RP-structured Ca₅Sn₄O₁₃ (stress-free, space group Cmc21, the ideal Ruddlesden-Popper cell's axes a ≤ b) was studied in PBEsol on r²SCAN+rVV10 geometries (remark: not checked against measurements), where its average a-axis dynamical effective charge of oxygen equals -2.23 e, its average Born effective charge of O along the b axis equals -2.23 e and its site-averaged BEC of O along c equals -2.16 e.